Simulation summary

Calculations on a Ti atom (in C9H21O3Ti; bonded to 3 O, and to O of the surface) of the adsorbed product of the step O-H* + Ti(OiPr)4 → O-Ti(OiPr)3* + iPrOH on hydroxylated wurtzite ZnO(101̄0), with 3.0 terminal OH, 3.0 bridging OH and 3.0 H₂O per nm² of surface (coverage 0.75 per nm²) with r²SCAN ΔSCF on r²SCAN+rVV10 geometries (remark: its lab check passed, but had no case like this; its calibration, in a metal, may not carry over; the product may have lower forms; less sure, as electrons probably drifted into a level that the hole pulls down; less sure for a transition metal in a compound) yield a core-level Ti 2p3/2 binding energy (from the vacuum level of the adsorbate-free surface, calibrated to one measured line) of 461.35 eV. With r²SCAN ΔSCF on r²SCAN+rVV10 geometries, we obtain for a Ti atom (bonded to 4 Cl, and to O of the surface) of intact adsorbed TiCl4 on anatase TiO₂(001) hydroxylated to 4.7 terminal OH groups/nm² (coverage 0.78 per nm²) (remark: its lab check passed, but had no case like this; the real surface's full reconstruction is left out; its calibration, in a metal, may not carry over; a bond of the surface opens; less sure, as electrons probably drifted into a level that the hole pulls down; less sure for a transition metal in a compound) a core-level Ti 2p3/2 binding energy (from the vacuum level of the adsorbate-free surface, calibrated to one measured line) of 463.62 eV. With r²SCAN ΔSCF on HSE06 geometries, we obtain for an added Ti atom (bonded to 5 O at 1.74 to 2.08 Å; 2.3 Å into the amorphous In3GaZn2O8 from the interface) at Ti on In's site with added H (charge +2; 1.9 Å into the amorphous In3GaZn2O8 from the interface) in a stack of a-Al₂O₃/a-In₃GaZn₂O₈ stack (remark: atoms' shifts narrowly missed their lab check; one small model of the interface; a final state kept from drawing electrons into an empty level) a core-level Ti 2p3/2 binding energy (from the valence band maximum of amorphous In3GaZn2O8, calibrated to one measured line) of 456.62 eV. Calculations on a surface Ti atom (bonded to 5 N, and to Si of the adsorbate; 0.1 Å below the adsorbate-free surface's top heavy atom) beside intact adsorbed SiCl2 on bare TiN(100) surface (coverage 0.86 per nm²) with r²SCAN ΔSCF on r²SCAN+rVV10 geometries (remark: its lab check passed, but had no case like this; its calibration, in a metal, may not carry over) yield a core-level Ti 2p3/2 binding energy (from the Fermi level, calibrated to one measured line) of 454.61 eV.